Calculated properties

At the HSE level, the (110) ordered ZnSn₀.₅Ge₀.₅N₂ surface (space group I4̄) (ZnGeN₂-terminated, with N beneath, from the bulk band edges) shows an IP of 6.69 eV.
At the r²SCAN+rVV10 level, the (20-1) surface of C6H8Cl2CuN2 (space group C2/m) (ending in Cl over 2 H, from the bulk band edges) shows an IP of 7.06 eV.
At the r²SCAN level, the (100) CsHSO₄ surface (space group P2₁/c) (O-terminated, with H beneath, from the bulk band edges) shows an IP of 7.39 eV.
At the r²SCAN level, the (100) ZnSiO₃ surface (space group Ibam) (terminated by a half layer of Zn, with 2 O beneath, from the bulk band edges) shows an IP of 6.85 eV.
At the HSE level, the (110) Ag₂CdSiSeS₃ surface (space group Cm) (terminated by a half layer of Se, with Ag beneath, from the bulk band edges) shows an IP of 6.65 eV.
At the r²SCAN level, the (001) surface of NaNd2OsO6 (space group P21/c) (ending in half a plane of Nd over O, O, O, NaOs, O, O, O, 2 Nd and O, from the bulk band edges) (remark: 4f levels left out) shows an IP of 2.86 eV.
At the HSE level, the (110) AgSiF₅ surface (space group C2/c) (terminated by 2 F, with Si beneath, from the bulk band edges) shows an IP of 8.91 eV.
At the HSE level, the (010) MgMo₃S₄ surface (space group P1̄) (S-terminated, with S and Mg beneath, from the bulk band edges) shows an IP of 5.18 eV.
According to r²SCAN, the (202̄1) Yb₄Mg₃H₁₄ surface (space group P6̄2m) (terminated by 4 H (out of 5 H), with H beneath, from the bulk band edges) has an IP of 3.23 eV.
According to HSE, the (001) calcium ferrite-type CaAl₂O₄ surface (O-terminated, with CaO beneath, from the bulk band edges) has an IP of 7.65 eV.
According to r²SCAN, the (001) MgGa₂V₃O₈ surface (space group C2/m) (terminated by a half layer of Mg, with Ga beneath, from the bulk band edges) has an IP of 3.71 eV.
At the r²SCAN level, the (112̄0) BaGe₇P₁₂ surface (space group R3̄) (Ge-terminated, with P beneath, from the bulk band edges) shows an IP of 4.94 eV.
According to HSE, the (110) B₂AsP surface (space group I4̄2d) (B₂AsP-terminated, with B₂AsP beneath, from the bulk band edges) has an IP of 5.72 eV.
At the HSE level, the (110) Be₄TeO₇ surface (space group F4̄3m) (terminated by a half layer of Be₂O₄, with Be₂TeO₃ beneath, from the bulk band edges) shows an IP of 9.48 eV.
According to r²SCAN+rVV10, the (001) ordered Cd₀.₂₅Zn₀.₇₅Se surface (space group Amm2) (terminated by a half layer of Zn, with Se beneath, from the bulk band edges) has an IP of 5.63 eV.
According to r²SCAN, the (001) SrTaF₇ surface (space group P2₁/m) (terminated by a half layer of F, with a half layer of F and TaF₂ beneath, from the bulk band edges) has an IP of 10.17 eV.